First-principles data

With r2SCAN meta-GGA, we obtain for rhombohedral Ni₃Be₂Si₃ [R3m, No. 160] a phonon-limited resistivity at 300 K along the best direction in r2SCAN of 8.43 μΩ cm, a ratio of the highest to the lowest resistivity by direction in r2SCAN of 1.54, a phonon-limited resistivity at 77 K by Ziman's formula in r2SCAN of 0.80 μΩ cm, a rise of the phonon-limited resistivity with temperature at 300 K in r2SCAN of 0.424 % per K, a Drude lifetime of the electrons at 300 K in r2SCAN of 14.6 fs and a plasma energy in r2SCAN of 5.92 eV.